HgAg$_{2}$GeS$_{4}$ (I$\bar{4}$2m)
functional: r2SCAN meta-GGA
λ (r2SCAN, 0.1 holes/atom): 0.48
logarithmic average frequency of the Eliashberg function α²F(ω) from r2SCAN with 0.1 doped holes per atom: 8.4 meV
anisotropic T$_{c}$ at a doping of 0.1 holes per atom (r2SCAN): 0.9 K
superconducting T$_{c}$ at 0.1 holes/atom (r2SCAN): 0.8 K